When a Ga atom (bonded to 4 O; 3.08 Å from the defect) at an O vacancy holding one H (charge -1; as H on metal; the missing O was bonded to 1 In and 2 Ga; nearest metals Ga at 1.9 Å, Ga at 1.9 Å, Zn at 3.0 Å, Ga at 3.1 Å and Ga at 3.2 Å) in amorphous In-Ga-Zn oxide (In:Ga:Zn = 1:2:1) is calculated with r²SCAN (remark: not checked against measurements; a learned potential made the glass; it may ionize in a larger cell; metals trap two of the electrons, and in HSE06 such forms are almost never as stable as charge +1; includes a lasting rearrangement of the glass; without the cell's charged background, about 0.2 eV higher per unit of positive charge; with the core hole its sign may differ), the Ga 1s XPS binding energy shift (initial-state approximation) referenced to the mean of all Ga sites in the defect-free film is 0.15 eV and the change in the atom's initial-state Ga 1s binding energy on introducing the defect is 0.02 eV.
When the gas-phase abstraction reaction of MoO<sub>2</sub>Br<sub>2</sub> with GeH<sub>3</sub> to give MoO<sub>2</sub>Br and GeH<sub>3</sub>Br is calculated with CCSD(T)//ωB97X-D3(BJ) (remark: the same calculation in ωB97M-V missed its lab check on transition metals' reaction enthalpies), the reaction enthalpy ΔH<sub>r</sub> (298 K) is 0.7 kJ/mol.
We ran GGA-PBEsol on Zr-substituted wurtzite AlN (cation-site fraction 6.25%) with compensating cation vacancies (cation-site fraction 2.08%) ((0001) film, ε<sub>xx</sub> = ε<sub>yy</sub> = -2%, single SQS cell (Al<sub>44</sub>Zr<sub>3</sub>N<sub>48</sub>), lowest unconstrained switching pathway found, 48 f.u. switched) (remark: not checked against measurements) and found that its energy barrier for polarization reversal is 77.9 meV per formula unit.
When a C atom (bonded to H, 2 C and Ru; one of 5 alike) of intact adsorbed RuCp2 on clean (010) face of orthorhombic NiSi (Pnma, shortest axis b) (areal coverage of 0.89 per square nanometer) is calculated with r2SCAN+rVV10 (remark: the thin slab distorts; the surface is metastable, as it has a lower form; partly dissociated, with a bond stretched by over 18%), the interatomic distance between bonded C and H atoms is 1.08 angstrom, the length of the shortest carbon–carbon bond is 1.42 angstrom, the C-C bond length (max) is 1.43 angstrom, the interatomic distance between bonded C and Ru atoms is 2.21 angstrom and the height above the topmost non-hydrogen atom of the adsorbate-free surface is 2.9 angstrom.
We ran HSE on an Er dopant on a Si site (ErSi) in zircon-type ZrSiO<sub>4</sub> (remark: this charge state isn't settled) and found that its nearest-neighbour distance d<sub>NN</sub> of Er (neighbour: O), charge +3 is 1.99 angstrom, its off-centre displacement of the Er atom at charge +3 is 1.58 angstrom, its nearest-neighbour distance d<sub>NN</sub> of Er (neighbour: O), charge +2 is 2.02 angstrom, its off-centre displacement of the Er atom at charge +2 is 1.39 angstrom, its nearest-neighbour distance d<sub>NN</sub> of Er (neighbour: O), charge -1 is 1.99 angstrom and its off-centre displacement of the Er atom at charge -1 is 0.07 angstrom.
We ran TASK on In_Si near the a-SiO<sub>2</sub>/a-InGaZnO<sub>4</sub> interface (interface 2, depth 0.9 Å into a-SiO<sub>2</sub>, 4 oxygen neighbors) (remark: one site in one model; one charge is only metastable; includes a wider rearrangement of the stack; involves a charge at which the stack's own anions bond to each other; not converged with the cell's size; the same calculation in HSE06 missed its lab check) and found that its (+1/0) charge transition level above the VBM of amorphous InGaZnO<sub>4</sub> is -1.28 eV.
We ran GGA-PBEsol on the band of the O-H stretch of OH bonded to Hf and Si (one mode per cell) at the reacting site after the step O-HfCl(OH)2* + H2O → O-Hf(OH)3* + HCl (earlier: HfCl4 binds at O-H and loses Cl as HCl, then H2O replaces the grafted group's Cl with OH, releasing HCl (twice)) on α-cristobalite SiO<sub>2</sub>(101) surface with 4.9 single silanol groups per nm² (supercell cross-section 1.6 nm²) (remark: not checked against measurements; the product may have lower forms; rough, from few k-points) and found that its total in-plane IR intensity per cell (both components added) is 180 km/mol.
When an O atom (of a hydroxyl; neighbours Zn at 2.01 Å (which has 4 O), In at 2.10 Å (5 O), In at 2.54 Å (6 O); H at 0.997 Å; 1.0 Å from the defect) at interstitial H (charge +1; as a hydroxyl; nearest metals Zn at 2.3 Å, Zn at 2.5 Å, In at 2.8 Å, In at 2.8 Å and In at 3.0 Å) in amorphous indium zinc oxide with an atomic In:Zn ratio of 1:3 is calculated with LAK ΔSCF on r2SCAN geometries (remark: a learned potential made the glass; includes a lasting rearrangement of the glass; without the cell's charged background, about 0.2 eV higher per unit of positive charge), the O 1s core-level binding energy shift relative to the O average in the defect-free film is 1.15 eV.
When an O atom (bonded to 2 In and 2 Zn; to 2 In and 3 Zn without the defect; 3.14 Å from the defect) at an O vacancy (charge 0; the missing O was bonded to 2 In and 2 Zn; nearest metals Zn at 2.1 Å, Zn at 2.2 Å, In at 2.3 Å, In at 2.6 Å and Zn at 3.3 Å) in amorphous In-Zn oxide (In:Zn = 1:2) is calculated with r²SCAN (remark: such values missed their lab check; a learned potential made the glass; the sign means little, as η is near 1), the ¹⁷O quadrupolar coupling constant C_Q is -2.87 MHz and the quadrupolar asymmetry parameter η<sub>Q</sub> is 0.96.
When diffusion of the Al self-interstitial along the coincidence interface of Al3Sc(111) with N-terminated wurtzite AlN(000-1) (4:13 heterointerface supercell, azimuthal angle 13.9°, misfit strain of 3.2% and 3.2% accommodated in AlN) is calculated with RPBE (remark: the same calculation in r2SCAN missed its lab check; an idealized interface), the activation energy for migration along [10-1] is 1.31 eV, the activation energy for migration along [-12-1] is 1.31 eV, the lowest-direction migration energy relative to bulk is 1.26 eV and the migration barrier in the easiest direction minus the bulk's, plus the segregation energy is -1.41 eV.
When an O atom (bonded to C; 3.7 Å above the adsorbate-free surface's top heavy atom; one of 3 alike) of intact adsorbed Mo(CO)6 on hydroxylated wurtzite ZnO(0001) (5.6 bridging OH/nm²) (areal coverage of 0.92 per square nanometer) is calculated with r2SCAN on r2SCAN+rVV10 geometries (remark: the slab has an unscreened polarization field; a bond of the surface opens), the ground-state Bader charge of O is -1.16 e, the Bader charge of O with the core hole (hole charge included) is -0.69 e, the Bader electron gain ΔN of the adsorbate in response to core ionization (overestimates the transferred charge) is 0.18 and the highest minus lowest initial-state O 1s core-level shift (CLS) among like atoms is 0.15 eV.
When the formation of Al(CH<sub>3</sub>)<sub>2</sub>* and Cl* from Al(CH<sub>3</sub>)<sub>2</sub>Cl* on the Al/Sc-terminated Al<sub>3</sub>Sc(111) slab at an initial coverage of 10.3 Sc* per nm² (cell cross-section 1.16 nm^2) is calculated with harmonic transition-state theory on r2SCAN+rVV10//rev-vdW-DF2 (remark: the same calculation in rev-vdW-DF2 missed its lab check on clean surfaces' barriers; the surface itself rearranges; may include the slab's own magnetism; the program warned about an electronic state; an adsorbed state may be short-lived; it may split as it lands; no saddle was found on the path; may be too fast, as any rise to the separated fragments isn't counted), the lg(k<sub>fwd</sub>/s⁻¹) at 200 °C is 11.5, the lg(k<sub>fwd</sub>/s⁻¹) at 300 °C is 12.0 and the lg(k<sub>fwd</sub>/s⁻¹) at 400 °C is 12.4.
When bromine-assisted abstraction H<sub>2</sub>O* + Br* → HBr* + OH* on Mo(321) precovered with 6.3 Br per nm² (cell cross-section 1.11 nm^2) is calculated with RPBE//rev-vdW-DF2 (remark: the saddle has no imaginary mode on a rigid slab; the saddle is mainly another motion than the bond's breaking; it binds differently on the clean surface), the ΔE<sub>TS</sub> relative to the clean surface (gas-phase reference for both) is 1.26 eV.
When an As vacancy near the interface of HfO2 on Ga-terminated GaAs(001) (4.7 Å into the GaAs from interface 1, the upper cation-terminated (001) face of GaAs against HfO2, at a site bonded to 4 Ga) is calculated with HSE (remark: one site in one model; the defect moves or rebonds away from this site), the net spin magnetic moment in charge state -3 is 0.00 μB and the minimum gallium–gallium separation across the vacancy in the -3 charge state is 2.41 angstrom.
We ran r²SCAN on an O atom (bonded to 2 Ga and 1 Zn; 3.24 Å from the defect) at an O vacancy holding one H (charge +1; as H on metal; the missing O was bonded to 2 In and 1 Ga; nearest metals Ga at 1.9 Å, In at 1.9 Å, In at 2.5 Å, Ga at 2.9 Å and Zn at 3.0 Å) in amorphous In-Ga-Zn oxide (In:Ga:Zn = 2:3:1) (remark: such values missed their lab check; a learned potential made the glass) and found that its ¹⁷O quadrupolar coupling constant C_Q is 5.72 MHz and its quadrupolar asymmetry parameter η<sub>Q</sub> is 0.39.
When the gas-phase dissociation Ti(NMe2)3(OSiH3) → Ti(NMe2)3 + SiH3O is calculated with PBE0-D3(BJ)//ωB97X-D3(BJ) (remark: not checked against measurements), the 0 K bond dissociation energy is 5.21 eV.
We ran DFT-LDA on Pca2₁ HfO<sub>2</sub> with 6.25% Y on cation sites, compensated by vacancies on 1.56% of O sites (-2% biaxial strain relative to the polar phase's (001) plane, lowest-energy orientation for this phase, one Hf<sub>30</sub>Y<sub>2</sub>O<sub>63</sub> SQS cell) (remark: not checked against measurements) and found that its calculated electronic band gap (counting any defect levels) is 3.41 eV.
We ran r2SCAN molecular dynamics on the recoil ejection of Br from the surface of initially clean Cu(110) surface with Br at a coverage of 11.2 × 10¹⁴ cm⁻² (PKA: outermost Br with 2 Br–Cu bonds to the surface, direction: outward normal, cell: 0.72 nm², temperature: 0 K) (remark: this method missed its lab check on differences between elements' cohesive energies; from the kinematics of one elastic head-on hit from behind, so not a sputtering threshold) and found that its minimum He ion energy needed to transfer the threshold recoil energy is 24.0 eV, its minimum Ne ion energy needed to transfer the threshold recoil energy is 6.78 eV, its minimum Ar ion energy needed to transfer the threshold recoil energy is 4.91 eV, its minimum Kr ion energy needed to transfer the threshold recoil energy is 4.37 eV, its minimum Xe ion energy needed to transfer the threshold recoil energy is 4.64 eV and its minimum incident electron energy to transfer the threshold recoil energy is 140 keV.
When the reaction Al(C2H5)I2* → AlI2* + C2H5* on Al/Cu-terminated η2-CuAl(001) (axes b < c < a) is calculated with r2SCAN+rVV10//rev-vdW-DF2 (remark: this method puts whole depositions too far uphill), the reaction energy relative to isolated adsorbed species, without coadsorbate interactions is 0.16 eV.
When the gas-phase reaction SiH(CH<sub>3</sub>)<sub>3</sub> + HBr → SiBr(CH<sub>3</sub>)<sub>3</sub> + H<sub>2</sub> is calculated with PBE0-D3(BJ)//ωB97X-D3(BJ) (remark: the same calculation in ωB97M-V missed its lab check on activation energies), the Δ‡H at 298 K (singlet PES, referenced to separated reactants) is 101.9 kJ/mol.
We ran PBE0-D3(BJ)//ωB97X-D3(BJ) on gas-phase BCl<sub>2</sub>(NC<sub>4</sub>H<sub>8</sub>) fragmenting into BCl(NC<sub>4</sub>H<sub>8</sub>) and atomic chlorine (ligand: pyrrolidino) (remark: not checked against measurements) and found that its 0 K bond dissociation energy is 5.13 eV.
We ran r²SCAN on a Ga atom (with a share of the trapped electrons; neighbours O at 1.85, 1.92 and 1.94 Å; nearest metal Ga at 2.47 Å; 3.11 Å from the defect) at interstitial H (charge -1; as a hydroxyl; nearest metals Ga at 2.6 Å, In at 2.7 Å, Ga at 2.8 Å, Ga at 3.1 Å and Ga at 3.2 Å) in amorphous indium gallium oxide with an atomic In:Ga ratio of 1:5 (remark: not checked against measurements; a learned potential made the glass; metals trap two of the electrons, and in HSE06 such forms are almost never as stable as charge +1; includes a lasting rearrangement of the glass; without the cell's charged background, about 0.2 eV higher per unit of positive charge; with the core hole its sign may differ) and found that its Ga 1s XPS binding energy shift (initial-state approximation) referenced to the mean of all Ga sites in the defect-free film is -0.03 eV and its change in the atom's initial-state Ga 1s binding energy on introducing the defect is 0.47 eV.
When an In dopant on an Al site (InAl) in corundum (Al<sub>2</sub>O<sub>3</sub>) (lowest-energy configuration for each charge state) is calculated with HSE (remark: the supercell may bias an open shell's anisotropy; not checked against measurements), the formation energy relative to the unstrained crystal at -1.5% hydrostatic volume strain, charge +1, Fermi energy at the valence band edge is 273 meV, the formation energy relative to the unstrained crystal at +1.5% hydrostatic volume strain, charge +1, Fermi energy at the valence band edge is -266 meV, the E<sub>form</sub>(ε<sub>biax</sub> = -2%) − E<sub>form</sub>(ε<sub>biax</sub> = 0), (001) plane, q = +1, E<sub>F</sub> = E<sub>V</sub> is 718 meV, the E<sub>form</sub>(ε<sub>biax</sub> = +2%) − E<sub>form</sub>(ε<sub>biax</sub> = 0), (001) plane, q = +1, E<sub>F</sub> = E<sub>V</sub> is -494 meV, the change in defect formation energy at -1% strain under uniaxial stress along [100] for charge state +1, most favorable orientation, Fermi level at the VBM is 120 meV and the change in defect formation energy at +1% strain under uniaxial stress along [100] for charge state +1, most favorable orientation, Fermi level at the VBM is -103 meV.
When the etch step (*Si)3Si(CH3) + HF(g) + HF(g) → (*Si)3SiF + CH4(g) + HF(g) (HF replacing CH3, with a second HF as the proton's relay) on (111)-oriented Si with 100% of its top-layer atoms carrying one CH<sub>3</sub> apiece (supercell cross-section 1.15 nm²) is calculated with r2SCAN+rVV10, the zero-point vibrational energy (ZPVE) correction to the barrier height from the adsorbed state is -0.11 eV, the zero-point energy correction to the TS energy with respect to the isolated reactants is 0.02 eV, the ΔZPE for co-adsorption of both molecules prior to reaction is 0.13 eV and the vibrational zero-point energy of the separated products relative to that of the separated reactants is 0.03 eV.